Formula & Space group & System & Theory & Remark & Result \\
\hline
WHfS$_3$Se & - & 2D sheet, at the lattice parameters of WMoS$_3$Se & HSE06 & doubtful: this k-mesh is coarse for a metal & electron work function 6.1 eV \\
NiMoAl$_{10}$ & P312 & -1.5% biaxial (0001) strain at constant perpendicular cell length & PBE & - & mean nearest-neighbour (NN) spacing 2.731 Å; d$_{min}$(Ni–first shell) 2.716 Å; longest Ni–neighbour distance in the first coordination sphere 2.773 Å \\
SnGe5N8 & R-3m & - & LDA & - & density ρ 6.853 g/cm^3; mean nearest-neighbour (NN) spacing 1.930 Å; cell parameter a 5.864 Å; cell length c 14.50 Å; average Sn-site bond length (6 nearest neighbors) 2.096 Å \\
D022 Mn$_3$Ga & - & +3% [100] uniaxial strain & PET-OMat-S (machine-learned potential) & - & ΔE vs. the undeformed cell 2.270 meV atom⁻¹; tension-positive uniaxial stress 3.130 GPa \\
NbTi$_3$Si$_4$ & Pmmm & biaxially strained by -1.5% in the (100) plane & LDA & - & DOS near E$_F$ (about ±0.2 eV) 0.595 states/eV per atom; ΔE vs. the undeformed cell 4.182 meV atom⁻¹; mean in-plane stress σ$_∥$ (positive = tensile) -3.139 GPa \\
Pd$_2$Ni$_6$Ge$_7$Si & Pm & biaxially strained by +1% in the (001) plane & r²SCAN & - & longest Ni–neighbour distance in the first coordination sphere 2.928 Å; ε$_⊥$ (normal to the (001) plane) -1.016 % \\
TiSiC2 & P3m1 & -2.4% uniaxial strain along [11-20] & LDA & doubtful & directionally averaged hole effective mass (harmonic mean) 0.762 m_0 \\
AgFeP & P$\bar{6}$2m & - & PET-OMat-S (machine-learned potential) & - & elastic tensor component C$_{11}$ -1278 GPa; elastic tensor component C$_{12}$ 1528 GPa; elastic tensor component C$_{13}$ 84.17 GPa; elastic tensor component C$_{33}$ 87.67 GPa; elastic tensor component C$_{44}$ 15.18 GPa \\
MgCdNiO$_3$ & Cmcm & - & WC & doubtful: it includes the strain energy of another functional's geometry & ΔH$_f$ -1.5 eV per atom \\
Al$_5$PAs$_2$Sb$_2$ & R3m & - & PBEsol & - & atomic volume 25 Å3/atom \\
TiN2S6 & Fdd2 & - & PBE & - & ΔH$_f$ 0.1 eV per atom \\
MgCdGe$_2$P$_4$ & I$\bar{4}$ & biaxially strained by -2.4% in the (001) plane & PBEsol & doubtful & electron effective mass 0.36 m_0 \\